{"formula": "glassy InGaZnO₄", "case": "O vacancy (charge +1; the missing O was bonded to 1 In and 3 Zn; nearest metals Zn at 1.9 Å, Zn at 2.1 Å, In at 2.1 Å, Zn at 2.5 Å and Ga at 3.3 Å)", "xc": "LAK on r2SCAN geometries", "remark": "not checked against measurements; a learned potential made the glass; it may ionize in a larger cell; this form is never the stable one in HSE06", "standard deviation of the full EPR spectrum due to In, Ga and H hyperfine splittings [mT]": 222.9, "standard deviation σ of the entire In, Ga and H hyperfine pattern in ESR after removing the nucleus with the largest contribution [mT]": 21.8, "effective fraction of the ~170-atom cell over which the spin is delocalised (participation ratio)": 0.071}
{"formula": "amorphous Ga2O3", "case": "interstitial H (charge 0; as a hydroxyl; nearest metals Ga at 2.1 Å, Ga at 2.5 Å, Ga at 2.6 Å, Ga at 3.0 Å and Ga at 3.0 Å)", "xc": "LAK on r2SCAN geometries", "remark": "not checked against measurements; a learned potential made the glass; it may ionize in a larger cell; this form is never the stable one in HSE06", "standard deviation of the full EPR spectrum due to In, Ga and H hyperfine splittings [mT]": 104.8, "standard deviation σ of the entire In, Ga and H hyperfine pattern in ESR after removing the nucleus with the largest contribution [mT]": 8.6, "effective fraction of the ~180-atom cell over which the spin is delocalised (participation ratio)": 0.031}